First-principles data

When sulvanite Cu3NbTe4 (space group P-43m) (gap: HSE06, wavelength: 589, thickness: 500) is calculated with r²SCAN+rVV10 with independent particles and HSE06's gap, where absorption reaches 1 per μm (remark: by direct transitions alone, 0.57 eV above the indirect gap), the photon energy at α = 1 × 10⁴ cm⁻¹ is 2.09 eV.
When SnMgRb2Te4 (space group I-42m) (gap: HSE06, wavelength: 589, thickness: 500) is calculated with r²SCAN with independent particles and HSE06's gap, where absorption reaches 1 per μm (remark: by direct transitions alone, 0.66 eV above the indirect gap), the photon energy at α = 1 × 10⁴ cm⁻¹ is 2.47 eV.
When Al2BaSe4 (space group Cccm) (gap: HSE06, wavelength: 589, thickness: 500) is calculated with r²SCAN with independent particles and HSE06's gap, where absorption reaches 1 per μm (remark: by direct transitions alone, 0.33 eV above the indirect gap), the photon energy at α = 1 × 10⁴ cm⁻¹ is 4.37 eV.
We ran r²SCAN with independent particles and HSE06's gap, where absorption reaches 1 per μm on Ta2Mn2Mg2O9 (space group P-3c1) (gap: HSE06, wavelength: 589, thickness: 500) (remark: by direct transitions alone, 0.27 eV above the indirect gap) and found that its photon energy at α = 1 × 10⁴ cm⁻¹ is 4.47 eV.
When monoclinic MoGd2O6 (gap: HSE06, wavelength: 589, thickness: 500) is calculated with r²SCAN+U with independent particles and HSE06's gap, where absorption reaches 1 per μm (remark: 0.45 eV above the gap), the photon energy at α = 1 × 10⁴ cm⁻¹ is 3.90 eV.
We ran r²SCAN+U with independent particles and HSE06's gap, where absorption reaches 1 per μm on MgFe2Ti2SnP6O24 (space group R3) (gap: HSE06, wavelength: 589, thickness: 500) (remark: by direct transitions alone, 0.05 eV above the indirect gap) and found that its photon energy at α = 1 × 10⁴ cm⁻¹ is 2.59 eV.
When Zn2HgTe3 (space group Cc) (gap: HSE06, wavelength: 589, thickness: 500) is calculated with r²SCAN+rVV10 with independent particles and HSE06's gap, where absorption reaches 1 per μm, the photon energy at α = 1 × 10⁴ cm⁻¹ is 1.49 eV.
When thallium tetracyanoborate (TlBC4N4) (space group I41/a) (gap: G0W0, wavelength: 589, thickness: 500) is calculated with r²SCAN+rVV10 with independent particles and G0W0's gap, where absorption reaches 1 per μm, the photon energy at α = 1 × 10⁴ cm⁻¹ is 8.05 eV.